First-principles data

When CeNiZn2 (Cmcm) is calculated with r²SCAN, the states at the Fermi level per eV per atom of its element (Ce 5d) is 0.52, the states at the Fermi level per eV per atom of its element (Ce 4f) is 2.34, the states at the Fermi level per eV per atom of its element (Ni 3d) is 0.24 and the states at the Fermi level per eV per atom of its element (Zn 3d) is 0.008. When monoclinic K$_3$NaHf$_2$Se$_6$ (No. 12) is calculated with r2SCAN+rVV10, the electron density of states mass is 1.3 m_e, the effective density of conduction states at 300 K is 3.7e+19 per cm³, the distance to the next conduction band is 0.10 eV, the hole mass is 0.81 m_e, the hole density of states mass is 1.3 m_e and the effective density of valence states at 300 K is 3.7e+19 per cm³. We ran r²SCAN on rhombohedral Hf$_3$MnFe$_8$ (No. 160) and found that its magnetisation is 1.32 T and its spin polarisation at Fermi level is 5 %. When tetragonal Sc$_2$MgZn$_2$ (No. 127) is calculated with r²SCAN, the mean Bader basin volume (Sc) is 13.2 Å³, the mean Bader basin volume (Mg) is 10.4 Å³ and the mean Bader basin volume (Zn) is 30.6 Å³.